[rev-vdW-DF2//r2SCAN+rVV10] hydroxylated HfO2 (monoclinic) (-111), 2.3 terminal + 2.3 bridging OH/nm^2, reaction O-H* + V(NMe2)4 → O-V(NMe2)3* + HNMe2 (first ligand exchange), in-plane supercell area 1.31 nm² (remark: r2SCAN+rVV10 missed its lab check on barriers; a lower path may exist; the path ends above the lowest product, and the step's own rise may be far lower): overall energy barrier including desorption (largest rise from any state to a later one) = 0.48 eV
[BEEF-vdW on rescaled rev-vdW-DF2 geometries] penetration of atomic hydrogen into the aluminum-terminated (100) surface of NiAl, H areal density 1.5 nm⁻², from the energetically preferred site in the top 2.15 Å to that 2.15–4.3 Å below the surface (remark: not checked against measurements): overall classical barrier height (ZPE excluded) = 0.41 eV
[r2SCAN+rVV10] α-cristobalite SiO2(101) with 4.9 OCH3 per nm², etch step (*O)3Si(OCH3) + HF(g) + HF(g) → (*O)2SiF(OCH3) + *OH + HF(g) (HF breaking the Si-O back bond, with a second HF as the proton's relay), A_cell = 1.63 nm² (remark: this method missed its lab check on barriers; a better way to the gas may need less): overall energy barrier (largest increase from any state to a subsequent one, including desorption) = 1.33 eV
[ωB97M-V//r2SCAN+rVV10] YF3(010) surface, ligand transfer F* + Sn(acac)2 → acac* + SnF(acac), which hands acac to a top Y atom (originally bonded to 8 F), 1.66 nm² slab cell (remark: r2SCAN+rVV10 missed its lab check on barriers; a lower path may exist; a more strongly bound state lies off this path): overall barrier including desorption (largest rise from any state to a later one) = 1.37 eV
[BEEF-vdW on rescaled rev-vdW-DF2 geometries] outward diffusion of O at the TiN(100) surface, 1.4 oxygen atoms per square nanometer, reaching the best surface site from the best buried site no deeper than 2.15 Å (remark: not checked against measurements; a host atom moved far off its site): overall classical barrier height (ZPE excluded) = 0.02 eV
[HSE06-D3(BJ)//r2SCAN+rVV10] ScF3(100) surface at a six-coordinate site, ligand transfer F* + TiCl4 → Cl* + TiFCl3, which hands Cl to a top Sc atom (originally bonded to 6 F), 1.62 nm² slab cell (remark: r2SCAN+rVV10 missed its lab check on barriers; a higher saddle may lie on the way; a lower path may exist; a more strongly bound state lies off this path): overall barrier including desorption (largest rise from any state to a later one) = 1.50 eV
[rev-vdW-DF2//r2SCAN+rVV10] fluorine-passivated wurtzite ZnO(10-10) with 11.9 fluorine atoms per nm², ligand transfer F* + Ga(CH3)3 → CH3* + GaF(CH3)2, which hands CH3 to a top Zn atom (originally bonded to 4 F and 1 O), 1.34 nm² slab cell (remark: r2SCAN+rVV10 missed its lab check on barriers; a higher saddle may lie on the way; a lower path may exist; a more strongly bound state lies off this path; the barrier may be largely the molecule's release from another site; the surface is metastable, as it has a lower form): overall barrier including desorption (largest rise from any state to a later one) = 1.15 eV